With WC, we obtain for Hf substituting for Mo in Ti2Mo2Rh [I4/mmm] (1 in 10) (remark: doubtful: it includes the strain energy of another functional's geometry) a substitution energy E$_{sub}$ of 0.63 eV.